{"formula": "In3Ga2N5", "sg": "R3m", "xc": "r2SCAN", "lattice constant a [Å]": 3.391, "lattice constant c [Å]": 41.84}
{"formula": "C6MoSi4Zr", "sg": "Pmm2", "case": "V(Si)^0 defect (site 2 of 4), 48 atoms/cell", "xc": "r2SCAN", "mean outward shift of the defect site's first shell of neighbours [Å]": 0.225, "largest shift of a host atom [Å]": 0.252}
{"formula": "HOSeY (010) surface", "sg": "P21/m", "case": "17.8 Å thick layer", "xc": "HSE06", "surface energy [J/m2]": 0.63}
{"formula": "Ag2CO3", "sg": "P-6", "case": "In(C) defect (site 3 of 3), substitution level 1/6", "xc": "r2SCAN+D3(BJ)", "net spin moment of the cell [μB]": 1, "largest spin moment on one atom [μB]": 0.074}
{"formula": "Ni5Si2", "sg": "P2/m", "case": "Ag(Ni) defect (11-fold site), substitution level 1/20", "xc": "r2SCAN", "substitution energy [eV]": 1.52}
{"formula": "CdInPSe", "sg": "R3m", "case": "(11-20) surface, 8.4 Å film", "xc": "HSE06", "ionization potential [eV]": 5.97}
{"formula": "Al5P2Sb3", "sg": "Imm2", "case": "(100) surface, 6.2 Å film", "xc": "LDA", "electron affinity [eV]": 5.00}
{"formula": "AgRb2S4Ta (010) surface", "sg": "Fddd", "case": "10.1 Å thick layer", "xc": "HSE06", "calculated band gap [eV]": 2.63}
{"formula": "AlCl6Fr2Na (110) surface", "sg": "Fm-3m", "case": "7.3 Å thick layer", "xc": "r2SCAN", "electron affinity [eV]": 2.18}
{"formula": "Fe3Ga12Ni", "sg": "Amm2", "xc": "PBEsol", "magnetic moment [μB/atom]": 0.08}
{"formula": "Mg2SiSnSr (100) surface", "sg": "I4mm", "case": "4.6 Å thick layer", "xc": "r2SCAN", "work function [eV]": 3.07}
{"formula": "CrHf2In (110) surface", "sg": "P4/mmm", "case": "6.9 Å thick layer", "xc": "HSE06", "remark": "doubtful", "work function [eV]": 4.40}
{"formula": "F2NbS2", "sg": "P-1", "xc": "r2SCAN+D3(BJ)-ATM+SOC", "formation energy [eV/atom]": -2.09}
{"formula": "GeS4Si", "sg": "I41/a", "xc": "vdW-DF", "electron effective mass [m_e]": 0.36}
{"formula": "4H-SnS2", "sg": "P63mc", "case": "Ag substituting for Sn, 1 in 8", "xc": "r2SCAN+D3(BJ)", "remark": "doubtful: the moment doesn't fit the electron count, so bands are partly filled on this k-mesh", "net spin moment of the cell [μB]": 0.800, "largest spin moment on one atom [μB]": 0.146}
{"formula": "Ca2MgS2Te", "sg": "Immm", "xc": "optB88-vdW", "volume [Å³/atom]": 24.0}
{"formula": "NbRbS3 (010) surface", "sg": "Cmc21", "case": "18.2 Å thick layer", "xc": "PBEsol", "mean distance to the nearest neighbour [Å]": 2.532, "distance between the film's outermost nuclei [Å]": 16.30, "shortest distance between two atoms [Å]": 2.242}
{"formula": "O3Te", "sg": "R-3c", "case": "Zr(Te) defect, substitution level 1/8", "xc": "HSE06", "remark": "doubtful: it includes the strain energy of another functional's geometry", "substitution energy [eV]": -2.72}
{"formula": "CNTa2 (11-20) surface", "sg": "P3m1", "case": "4.8 Å thick layer", "xc": "PBEsol", "density of states within about 0.2 eV of the Fermi level [states/eV per atom]": 0.395}
{"formula": "MgMnCu2S4", "sg": "I-42m", "xc": "PET-OMat-S (machine-learned potential)", "remark": "without LO-TO splitting", "highest zone-center phonon [cm-1]": 345}
{"formula": "Al3MoSc2", "sg": "R-3m", "case": "Sc(Al)^0 defect, 24 atoms/cell", "xc": "HSE06", "density of states within about 0.4 eV of the Fermi level [states/eV per atom]": 0.598}
{"formula": "Pd6AuSb2", "sg": "C2/m", "case": "(010) surface, 4.1 Å film", "xc": "r2SCAN", "surface energy [J/m2]": 1.13}
{"formula": "BRh6Ti2", "sg": "Fm-3m", "case": "Zr(Ti) defect, substitution level 1/8", "xc": "r2SCAN+SOC", "density of states within about 0.4 eV of the Fermi level [states/eV per atom]": 0.537}
{"formula": "As2Cd", "sg": "I4122", "case": "In(As) defect, substitution level 1/16", "xc": "DD-r2SCANH", "net spin moment of the cell [μB]": 0.006, "largest spin moment on one atom [μB]": 0.002}